Within PBEsol, C_i[0] in monoclinic Mn6N (C2/m) (supercell size: 28 atoms, chemical potential limit: Mn-rich) is found to have a defect formation enthalpy ΔHf of 0.1 eV.